Computed values

Within r²SCAN, Sr2Pd2Sn3 (C2/m) is found to have an elastic tensor component C46 of -3.3 GPa.
Within r2SCAN+rVV10, monoclinic C13H18N2O (P2_1) is found to have an elastic tensor component C44 of 5.4 GPa, an elastic tensor component C55 of 4.8 GPa, an elastic tensor component C66 of 8.4 GPa, an elastic tensor component C15 of -0.4 GPa, an elastic tensor component C25 of -1.1 GPa and an elastic tensor component C35 of 3.5 GPa.
Within r2SCAN+rVV10, triclinic Mn(C3H6O)2(SCN)2 (P-1) is found to have an elastic tensor component C11 of 45.0 GPa, an elastic tensor component C12 of 4.8 GPa, an elastic tensor component C13 of 7.3 GPa, an elastic tensor component C22 of 19.1 GPa, an elastic tensor component C23 of 8.9 GPa and an elastic tensor component C33 of 19.1 GPa.
tetragonal BaOs2P2 (I4/mmm) was studied in r²SCAN, where its elastic tensor component C11 equals 235 GPa, its elastic tensor component C12 equals 101 GPa, its elastic tensor component C13 equals 60.7 GPa, its elastic tensor component C33 equals 112 GPa, its elastic tensor component C44 equals 31.2 GPa and its elastic tensor component C66 equals 116 GPa.
tetragonal HfPd9In2 (P4/mmm) was studied in r²SCAN, where its elastic tensor component C11 equals 214 GPa, its elastic tensor component C12 equals 149 GPa, its elastic tensor component C13 equals 145 GPa, its elastic tensor component C33 equals 206 GPa, its elastic tensor component C44 equals 83.6 GPa and its elastic tensor component C66 equals 83.9 GPa.
ReTe2 (P-1) was studied in r2SCAN+rVV10, where its elastic tensor component C24 equals 0.5 GPa, its elastic tensor component C25 equals -0.4 GPa, its elastic tensor component C26 equals -3.9 GPa, its elastic tensor component C34 equals 0.0 GPa, its elastic tensor component C35 equals -0.3 GPa and its elastic tensor component C36 equals -0.2 GPa.
Within r²SCAN, orthorhombic Sr2NiPt2 (Immm) is found to have an elastic tensor component C44 of 24.4 GPa, an elastic tensor component C55 of 20.6 GPa and an elastic tensor component C66 of 51.4 GPa.
monoclinic Ti4ZnSn (C2/m) was studied in r²SCAN, where its elastic tensor component C46 equals 5.5 GPa.
monoclinic Tm2Co3Si5 (C2/c) was studied in r²SCAN, where its elastic tensor component C44 equals 101 GPa, its elastic tensor component C55 equals 86.6 GPa, its elastic tensor component C66 equals 115 GPa, its elastic tensor component C15 equals 10.7 GPa, its elastic tensor component C25 equals 1.8 GPa and its elastic tensor component C35 equals 3.2 GPa.
monoclinic Ba3Cu4Sb4 (C2/m) was studied in r2SCAN+rVV10, where its elastic tensor component C11 equals 103 GPa, its elastic tensor component C12 equals 39.2 GPa, its elastic tensor component C13 equals 33.6 GPa, its elastic tensor component C22 equals 114 GPa, its elastic tensor component C23 equals 28.2 GPa and its elastic tensor component C33 equals 81.0 GPa.
Within r²SCAN, monoclinic CoRh2Se4 (C2/m) is found to have an elastic tensor component C11 of 112 GPa, an elastic tensor component C12 of 43.2 GPa, an elastic tensor component C13 of 56.0 GPa, an elastic tensor component C22 of 177 GPa, an elastic tensor component C23 of 81.9 GPa and an elastic tensor component C33 of 138 GPa.
Within r2SCAN+rVV10, Ag2SnTe2S (Cmc21) is found to have an elastic tensor component C44 of 9.0 GPa, an elastic tensor component C55 of 12.3 GPa and an elastic tensor component C66 of 11.6 GPa.
Within r²SCAN, tetragonal Al2SiS (I-42d) is found to have an elastic tensor component C11 of 103 GPa, an elastic tensor component C12 of 58.5 GPa, an elastic tensor component C13 of 52.2 GPa, an elastic tensor component C33 of 111 GPa, an elastic tensor component C44 of 48.9 GPa and an elastic tensor component C66 of 53.9 GPa.
Within r²SCAN, AgAuTeS3 (P21/m) is found to have an elastic tensor component C11 of 29.4 GPa, an elastic tensor component C12 of 25.0 GPa, an elastic tensor component C13 of 26.9 GPa, an elastic tensor component C22 of 64.0 GPa, an elastic tensor component C23 of 29.8 GPa and an elastic tensor component C33 of 106 GPa.
Within r²SCAN, triclinic La2As4O9 (P-1) is found to have an elastic tensor component C24 of -7.4 GPa, an elastic tensor component C25 of 3.7 GPa, an elastic tensor component C26 of -3.4 GPa, an elastic tensor component C34 of -7.5 GPa, an elastic tensor component C35 of 7.5 GPa and an elastic tensor component C36 of -1.8 GPa.
Within r²SCAN, hexagonal BaPd4In6 (P-6m2) is found to have an elastic tensor component C11 of 124 GPa, an elastic tensor component C12 of 63.1 GPa, an elastic tensor component C13 of 67.2 GPa, an elastic tensor component C33 of 129 GPa and an elastic tensor component C44 of 37.8 GPa.
Within r²SCAN, Ag5BiO4 (P21/c) is found to have an elastic tensor component C11 of 82.1 GPa, an elastic tensor component C12 of 64.0 GPa, an elastic tensor component C13 of 48.9 GPa, an elastic tensor component C22 of 109 GPa, an elastic tensor component C23 of 64.3 GPa and an elastic tensor component C33 of 58.4 GPa.
tetragonal BaSr2CaZn (P4/mmm) was studied in r²SCAN, where its elastic tensor component C11 equals 34.9 GPa, its elastic tensor component C12 equals 5.7 GPa, its elastic tensor component C13 equals 7.5 GPa, its elastic tensor component C33 equals 32.6 GPa, its elastic tensor component C44 equals 8.8 GPa and its elastic tensor component C66 equals 7.5 GPa.
monoclinic LiMo2SbO8 (C2/c) was studied in r²SCAN, where its elastic tensor component C46 equals 1.9 GPa.
Within r²SCAN, tetragonal MnPd9Ga2 (P4/mmm) is found to have an elastic tensor component C11 of 203 GPa, an elastic tensor component C12 of 146 GPa, an elastic tensor component C13 of 162 GPa, an elastic tensor component C33 of 198 GPa, an elastic tensor component C44 of 77.1 GPa and an elastic tensor component C66 of 67.3 GPa.
Within r2SCAN+rVV10, triclinic C10H12CdN4O4 (P-1) is found to have an elastic tensor component C11 of 34.9 GPa, an elastic tensor component C12 of 9.9 GPa, an elastic tensor component C13 of 12.7 GPa, an elastic tensor component C22 of 13.6 GPa, an elastic tensor component C23 of 11.7 GPa and an elastic tensor component C33 of 84.4 GPa.
orthorhombic MnMoTeO6 (P2_12_12) was studied in r2SCAN+U+rVV10, where its elastic tensor component C11 equals 153 GPa, its elastic tensor component C12 equals 75.4 GPa, its elastic tensor component C13 equals 37.0 GPa, its elastic tensor component C22 equals 148 GPa, its elastic tensor component C23 equals 20.1 GPa and its elastic tensor component C33 equals 86.8 GPa.
Within r²SCAN, orthorhombic CrRuAs2 (Pmn2_1) is found to have an elastic tensor component C11 of 197 GPa, an elastic tensor component C12 of 101 GPa, an elastic tensor component C13 of 91.8 GPa, an elastic tensor component C22 of 267 GPa, an elastic tensor component C23 of 97.1 GPa and an elastic tensor component C33 of 224 GPa.
tetragonal SrRh2SiP (I4mm) was studied in r²SCAN, where its elastic tensor component C11 equals 212 GPa, its elastic tensor component C12 equals 74.2 GPa, its elastic tensor component C13 equals 55.2 GPa, its elastic tensor component C33 equals 56.4 GPa, its elastic tensor component C44 equals 79.5 GPa and its elastic tensor component C66 equals 98.5 GPa.